First-principles data

orthorhombic La2Ni3IrGe4 (Cmm2, no. 35), indium at the germanium position (next to 2 Ir and 2 Ni), 1 in every 12 substituted by r2SCAN -> DOS near E_F (about ±0.4 eV) 0.651 states/eV per atom
tetragonal YZrAs(100) surface (P4/nmm, no. 129), thickness t = 6.1 Å by AM05 -> DOS near E_F (about ±0.2 eV) 1.211 states/eV per atom
Mg4NiCu (P4/mcc), (101) surface, 6.0 Å film by HSE06 -> computed band gap 0.00 eV
tetragonal Pu2Pd2In(101) surface (P4/mbm, no. 127), thickness t = 3.5 Å by LDA+SOC (remark: not the ground state) -> work function Φ 3.29 eV
L12 Pt3Ag, tin at the silver position, 1 in every 8 substituted by AM05 (remark: doubtful: it includes the strain energy of another functional's geometry) -> energy of substitution -1.46 eV
CuSn2SeS3 (R-3m), neutral C interstitial, 28-atom cell by r2SCAN -> DOS near E_F (about ±0.4 eV) 0.198 states/eV per atom
tetragonal Na2HgSnSe4 (I-4, no. 82), indium at the mercury position, 1 in every 4 substituted by PBEsol -> energy of substitution -0.16 eV
orthorhombic MnCo2(001) surface (Cmcm, no. 63), thickness t = 5.8 Å by PBEsol (remark: doubtful) -> mean nearest-neighbor separation 2.376 Å, z_max − z_min of the slab's atomic positions 3.861 Å, shortest interatomic distance d_min 2.367 Å
filled skutterudite LaPt4Ge12 by HISS -> DOS near E_F (about ±0.4 eV) 0.389 states/eV per atom
triclinic H8CdCuO4Cl4 (P-1, no. 2), neutral interstitial cadmium, 36-site supercell, all Δμ = 0 relative to the elemental phases by MACE-MPA-0 (machine-learned potential) -> defect formation energy -1.32 eV
orthorhombic ordered SrMg0.25Zn0.75 (Pmm2, no. 25), neutral magnesium on the strontium site (next to 7 Zn), 32-site supercell, all Δμ = 0 relative to the elemental phases by r2SCAN -> defect formation energy 0.58 eV
Nb2MoCN2 (P3m1), neutral C vacancy, 24-atom cell, from the pure elements by TM (remark: doubtful: it includes the strain energy of another functional's geometry) -> defect formation energy 2.96 eV